DFT results

Crystal; Space group; Method; Remark; Result
Cu3PO4; P-43m; r²SCAN+SOC; The undoped crystal's own electrons and holes change the coefficient by 10 μV/K or more up to 10²¹ per cm³ at 300 K, up to 10²¹ at 600 K and up to 10²¹ at 900 K, and the second set's often at heavier doping and lower temperature too. Those values, of which some even have their sign reversed, hang on the overlap, and on giving electrons and holes the same relaxation time. r2SCAN can close a real gap. HSE06 gives these bands a gap of 1.15 eV; "undoped conductivity over relaxation time (300 K) 23 ×10¹⁸ per Ω m s; undoped conductivity over relaxation time (600 K) 27 ×10¹⁸ per Ω m s; undoped conductivity over relaxation time (900 K) 32 ×10¹⁸ per Ω m s"
Ba5ZrN4F2; Amm2, orthorhombic; HSE06+SOC; -; "undoped conductivity over relaxation time (a, 900 K) 7e-05 ×10¹⁸ per Ω m s; undoped conductivity over relaxation time (b, 900 K) 0.00012 ×10¹⁸ per Ω m s; undoped conductivity over relaxation time (c, 900 K) 6.5e-05 ×10¹⁸ per Ω m s"
Sb4Se3; R-3m; HSE06+SOC; -; "undoped conductivity over relaxation time (300 K) 24 ×10¹⁸ per Ω m s; undoped conductivity over relaxation time (600 K) 22 ×10¹⁸ per Ω m s; undoped conductivity over relaxation time (900 K) 22 ×10¹⁸ per Ω m s"
Sr2SnBiP; P21/m, monoclinic; r²SCAN+SOC; The undoped crystal's own electrons and holes change the coefficient by 10 μV/K or more up to 10¹⁹ per cm³ at 600 K and up to 10²⁰ at 900 K, and the second set's often at heavier doping and lower temperature too. Those values, of which some even have their sign reversed, hang on the gap, and on giving electrons and holes the same relaxation time. r2SCAN usually makes a gap too narrow. HSE06 gives these bands a gap of 0.40 eV; "undoped conductivity over relaxation time (300 K) 0.0040 ×10¹⁸ per Ω m s; undoped conductivity over relaxation time (600 K) 0.23 ×10¹⁸ per Ω m s; undoped conductivity over relaxation time (900 K) 1.1 ×10¹⁸ per Ω m s"
Rb2As3; Fmmm, orthorhombic; r²SCAN+SOC; The undoped crystal's own electrons and holes change the coefficient by 10 μV/K or more up to 10¹⁸ per cm³ at 600 K and up to 10¹⁹ at 900 K, and the second set's often at heavier doping and lower temperature too. Those values hang on the gap, and on giving electrons and holes the same relaxation time. r2SCAN usually makes a gap too narrow. HSE06 gives these bands a gap of 0.93 eV; "undoped conductivity over relaxation time (600 K) 0.0093 ×10¹⁸ per Ω m s; undoped conductivity over relaxation time (900 K) 0.14 ×10¹⁸ per Ω m s"
NdAgPb; P63mc, hexagonal; HSE06; -; "undoped conductivity over relaxation time (a, 300 K) 74 ×10¹⁸ per Ω m s; undoped conductivity over relaxation time (a, 600 K) 74 ×10¹⁸ per Ω m s; undoped conductivity over relaxation time (a, 900 K) 74 ×10¹⁸ per Ω m s; undoped conductivity over relaxation time (c, 300 K) 28 ×10¹⁸ per Ω m s; undoped conductivity over relaxation time (c, 600 K) 30 ×10¹⁸ per Ω m s; undoped conductivity over relaxation time (c, 900 K) 32 ×10¹⁸ per Ω m s"
CaRhIn4; Pmma, orthorhombic; HSE06+SOC; -; "undoped conductivity over relaxation time (c, 300 K) 250 ×10¹⁸ per Ω m s; undoped conductivity over relaxation time (c, 600 K) 240 ×10¹⁸ per Ω m s; undoped conductivity over relaxation time (c, 900 K) 240 ×10¹⁸ per Ω m s"
Cu3AsS4; I-42m; r²SCAN+SOC; The undoped crystal's own electrons and holes change the coefficient by 10 μV/K or more up to 10²⁰ per cm³ at 300 K, up to 10²⁰ at 600 K and up to 10²¹ at 900 K, and the second set's often at heavier doping and lower temperature too. Those values hang on the overlap, and on giving electrons and holes the same relaxation time. r2SCAN can close a real gap. HSE06 gives these bands a gap of 0.72 eV; "undoped conductivity over relaxation time (300 K) 2.1 ×10¹⁸ per Ω m s; undoped conductivity over relaxation time (600 K) 6.5 ×10¹⁸ per Ω m s; undoped conductivity over relaxation time (900 K) 12 ×10¹⁸ per Ω m s"
FeRuP4; P2/m; r²SCAN+SOC; The undoped crystal's own electrons and holes change the coefficient by 10 μV/K or more up to 10¹⁹ per cm³ at 600 K and up to 10²⁰ at 900 K, and the second set's often at heavier doping and lower temperature too. Those values hang on the gap, and on giving electrons and holes the same relaxation time. r2SCAN usually makes a gap too narrow. HSE06 gives these bands a gap of 1.11 eV; "undoped conductivity over relaxation time (best conducting, 300 K) 0.00041 ×10¹⁸ per Ω m s; undoped conductivity over relaxation time (best conducting, 600 K) 0.15 ×10¹⁸ per Ω m s; undoped conductivity over relaxation time (best conducting, 900 K) 1.3 ×10¹⁸ per Ω m s; undoped conductivity over relaxation time (second, 300 K) 0.00028 ×10¹⁸ per Ω m s; undoped conductivity over relaxation time (second, 600 K) 0.10 ×10¹⁸ per Ω m s; undoped conductivity over relaxation time (second, 900 K) 0.97 ×10¹⁸ per Ω m s"
BaPtS2; Cmcm, orthorhombic; r²SCAN+SOC; The undoped crystal's own electrons and holes change the coefficient by 10 μV/K or more up to 10¹⁹ per cm³ at 300 K, up to 10²⁰ at 600 K and up to 10²⁰ at 900 K, and the second set's often at heavier doping and lower temperature too. Those values, of which some even have their sign reversed, hang on the gap, and on giving electrons and holes the same relaxation time. r2SCAN usually makes a gap too narrow. HSE06 gives these bands a gap of 0.92 eV; "undoped conductivity over relaxation time (a, 300 K) 0.034 ×10¹⁸ per Ω m s; undoped conductivity over relaxation time (a, 600 K) 0.86 ×10¹⁸ per Ω m s; undoped conductivity over relaxation time (a, 900 K) 3.3 ×10¹⁸ per Ω m s; undoped conductivity over relaxation time (b, 300 K) 0.029 ×10¹⁸ per Ω m s; undoped conductivity over relaxation time (b, 600 K) 0.45 ×10¹⁸ per Ω m s; undoped conductivity over relaxation time (b, 900 K) 1.3 ×10¹⁸ per Ω m s"
WAlB; Cmcm; HSE06+SOC; -; "undoped conductivity over relaxation time (c, 300 K) 210 ×10¹⁸ per Ω m s; undoped conductivity over relaxation time (c, 600 K) 210 ×10¹⁸ per Ω m s; undoped conductivity over relaxation time (c, 900 K) 210 ×10¹⁸ per Ω m s"
Cd2Si2As3P; C2; HSE06+SOC; -; undoped conductivity over relaxation time (900 K) 0.00010 ×10¹⁸ per Ω m s